{"compound": "Zn5Au2Ag2", "space_group": "C2/m, #12", "method": "DFT (r2SCAN)", "N(EF) including spin-orbit coupling [per eV per atom]": 0.24}